Calculated properties

Compound; System; Theory; Remark; Result
NH2 on partially silylated alpha-cristobalite SiO2(101) with 2.4 OSiMe3 and 2.4 OH per nm²; coverage 0.61 per nm², intact; r2SCAN+rVV10; "one of several forms of this termination; at best metastable, as a reacted form is lower in r2SCAN+rVV10"; "surface deformation energy 0.15 eV; E(adsorbate in adsorbed geometry) − E(relaxed free adsorbate) 0.01 eV; adsorbate-slab interaction energy, excluding deformation energies -0.80 eV; E_c^nl contribution to E_ads -0.15 eV; ΔZPE of adsorption 0.10 eV; highest-frequency harmonic mode of the adsorbate 3486 cm^-1"
InMe3 adsorbed on Si(111), with one H on each top Si atom; coverage 0.87 per nm², intact; r2SCAN+rVV10; -; "surface deformation energy 0.01 eV; E(adsorbate in adsorbed geometry) − E(relaxed free adsorbate) 0.01 eV; adsorbate-slab interaction energy, excluding deformation energies -0.42 eV; E_c^nl contribution to E_ads -0.25 eV"
PH3 on amorphous HfO2 with 6.7 OH/nm²; coverage 0.84 per nm², intact; r2SCAN+rVV10; one small patch, and a learned potential made the glass; "surface deformation energy 0.09 eV; E(adsorbate in adsorbed geometry) − E(relaxed free adsorbate) 0.02 eV; adsorbate-slab interaction energy, excluding deformation energies -0.70 eV; E_c^nl contribution to E_ads -0.24 eV; ΔZPE of adsorption 0.06 eV; highest-frequency harmonic mode of the adsorbate 2438 cm^-1"